amorphous InGaZnO4 of low density (5.53 g/cm³), Ga atom (bonded to 4 O; 3.65 Å from the defect) at an O vacancy holding one H (charge -1; as H on metal; the missing O was bonded to 1 In and 2 Ga; nearest metals Ga at 1.6 Å, In at 2.1 Å, Ga at 2.5 Å, Zn at 3.4 Å and In at 3.5 Å) by HSE06 on r2SCAN geometries (remark: such values missed their lab check; a learned potential made the glass; metals trap two of the electrons, and in HSE06 such forms are almost never as stable as charge +1; includes a lasting rearrangement of the glass) -> ⁷¹Ga quadrupolar coupling constant C_Q 19.0 MHz